When an In atom (neighbours O at 2.05, 2.06, 2.12, 2.19 and 2.32 Å; nearest metal Ga at 3.19 Å; 4.32 Å from the defect) at an O vacancy (charge +1; the missing O was bonded to 1 In and 2 Ga; nearest metals In at 1.8 Å, Ga at 1.8 Å, Ga at 2.8 Å, Ga at 3.2 Å and Zn at 3.6 Å) in low-density a-InGaZnO4 (ρ = 4.75 g/cm³) is calculated with LAK on r2SCAN geometries (remark: not checked against measurements; a learned potential made the glass; the isotropic part lacks core polarization; this form is never the stable one in HSE06), the isotropic ¹¹⁵In hyperfine coupling is 94.0 MHz, the principal ¹¹⁵In hyperfine value (smallest in size) is 91.0 MHz, the principal ¹¹⁵In hyperfine value (middle in size) is 91.0 MHz and the principal ¹¹⁵In hyperfine value (largest in size) is 100 MHz.
When initially clean, siloxane-capped alpha-quartz SiO2(0001) after adsorption of 1.4 × 10¹⁴ HF molecules/cm² (A = 1.44 nm² per surface cell) is calculated with r2SCAN+rVV10 (remark: a rebuilt layer, which a real surface needn't reach), the mean Bader charge (added H bonded to 1 O) is 0.64 e and the mean H-O bond length (added H bonded to 1 O) is 0.972 Å.
We ran RPBE//rev-vdW-DF2 on Ru(CH2CHCHCH2)(a) → Ru(a) + CH2CHCHCH2(a) on the (0001) face of ruthenium and found that its activation barrier from the adsorbed reactant is 0.73 eV.